Computed values

| Formula | System | Functional | Remark | Result |
|---|---|---|---|---|
| O at an interstitial site in amorphous In-Ga-Zn oxide (In:Ga:Zn = 1:1:2 at. ratio) | site hosting a peroxide anion at net defect charge 0, cation–O distances 1.89 and 1.97 Å (both Ga) for one atom, 2.10 Å (Zn) and 2.14 Å (In) for the other | HSE06 (relaxed in HSE06) | a learned potential made the glass; not checked against measurements, and a related check on crystals missed; the RPA puts such levels lower in energy; one site in one model; includes a lasting rearrangement of the glass | charge-state transition level (0/2-) under the CBM 1.28 eV |
| interstitial O in amorphous In-Zn oxide (In:Zn = 1:3) | at a site where it rests at charge 0 as a peroxide ion, with O bonded to Zn at 1.98 Å, Zn at 2.00 Å, and O bonded to Zn at 1.99 Å, In at 2.14 Å | r2SCAN | a learned potential made the glass; not checked against measurements, and a related check on crystals missed; the RPA puts such levels lower in energy; one site in one model; includes a lasting rearrangement of the glass | charge-state transition level (0/2-) under the CBM 0.44 eV |
| vacant O site in amorphous In–Ga oxide (In:Ga = 1:5) | average over sites | HSE06 (relaxed in HSE06) | a learned potential made the glass; not checked against measurements; the RPA puts such levels lower in energy | charge-state transition level (2+/0) under the CBM 0.15 eV |
| V_OH defect (one H inside an O vacancy) in a-In-Al-Zn-O with In:Al:Zn = 3:1:2 | average over sites | HISS | a learned potential made the glass; not checked against measurements; some of its traps are shallow in r2SCAN, and may ionise in a larger cell; at some sites another trap is over 1 eV lower | charge-state transition level (+/-) under the CBM -0.33 eV; thermodynamic transition level ε(+1/-1) measured downwards from the CBM, after any downhill hop in each charge state -0.49 eV |
| interstitial O in amorphous In2O3 | at a site where it rests at charge 0 as a peroxide ion, with O bonded to In at 2.15 Å, In at 2.40 Å, and O bonded to In at 2.20 Å, In at 2.23 Å, In at 2.26 Å | HSE06 (relaxed in HSE06) | a learned potential made the glass; not checked against measurements, and a related check on crystals missed; the RPA puts such levels lower in energy; one site in one model | charge-state transition level (0/2-) under the CBM 0.56 eV |
| interstitial O in amorphous In-Ga-Zn oxide (In:Ga:Zn = 4:2:3) | at a site where it rests at charge 0 as a peroxide ion, with O bonded to In at 2.14 Å, In at 2.25 Å, In at 2.34 Å, and O bonded to In at 2.15 Å | HSE06 (relaxed in HSE06) | a learned potential made the glass; not checked against measurements, and a related check on crystals missed; the RPA puts such levels lower in energy; one site in one model; includes a lasting rearrangement of the glass | charge-state transition level (0/2-) under the CBM 0.67 eV |
| interstitial H in amorphous In-Mg oxide (In:Mg = 5:1) | 145-atom sample no. 5 | HSE06 | a learned potential made the glass; not checked against measurements; the RPA puts such levels lower in energy | Ec − E(+1/-1) between the ground-state sites of the two charge states (q = -1: hydride only) -1.27 eV; thermodynamic (+1/-1) level measured downwards from the conduction band minimum, with the site optimized separately for each charge state -1.05 eV |
| substitutional nitrogen impurity (N_O) in an amorphous oxide of Ga and Zn in the atomic ratio 1:2 | averaged over 5 sites where the replaced O was coordinated by 1 Ga and 3 Zn | HSE06 | a learned potential made the glass; not checked against measurements, and a related check on crystals missed; a single hole may be bound too weakly | charge-state transition level (+/0) under the CBM 1.35 eV; charge-state transition level (0/-) under the CBM 1.23 eV; charge-state transition level (+/0) referenced to the VBM 1.34 eV; charge-state transition level (0/-) referenced to the VBM 1.46 eV |